First-principles data

| Formula | Case | Functional | Remark | Result |
|---|---|---|---|---|
| the reaction MoO(OH)Cl2* → MoOCl2* + OH* on Mo(321) | - | rev-vdW-DF2 | this method puts whole depositions too far uphill | reaction energy at infinite separation of the adsorbed species -0.46 eV |
| CH2CNHCH* → CH2CNHC* + H* on Ru(0001) | - | r²SCAN+rVV10//rev-vdW-DF2 | not checked against measurements | reaction energy at infinite separation of the adsorbed species -0.33 eV |
| α-cristobalite SiO2(101) with single silanols (one OH per surface Si) at 4.9 per nm² | reaction O-Si(OEt)3* → O-Si(OH)(OEt)2* + CH2=CH2 (alkene elimination; following O-H* + Si(OEt)4 → O-Si(OEt)3* + EtOH; the grafted Si is bonded to one O of the surface), surface supercell of 1.63 nm² | ωB97M-V//r²SCAN+rVV10 | not checked against measurements | reaction energy including product desorption 0.98 eV; reaction energy to separated products at the most favourable site found 0.83 eV; reaction energy to the adsorbed products, before desorption 0.65 eV; energy required to desorb the gaseous product 0.33 eV |
| elementary step H2O* + F* → HF* + OH* on Ir(211) | - | RPBE//rev-vdW-DF2 | not checked against measurements | reaction energy at infinite separation of the adsorbed species 0.07 eV |
| dissociation of SiHN(C(CH3)(NCH3))(CH3)* into Me-amd* and SiH* on the Si-terminated IrSi(011) surface (axes b < a < c) | Me-amd: N,N'-dimethylacetamidinate | RPBE//rev-vdW-DF2 | not checked against measurements | reaction energy at infinite separation of the adsorbed species 0.16 eV |
| RhCl(CO)* → RhCl* + CO* on Rh(111) precovered with 3.0 Cl atoms/nm² | A = 1.01 nm² | RPBE//rev-vdW-DF2 | this method puts whole depositions too far uphill | reaction energy at infinite separation of the adsorbed species 0.52 eV |